Simulation summary

- AgPt7Y6 [R-3]: MS2 magnetic moment per atom 0.00 μB per atom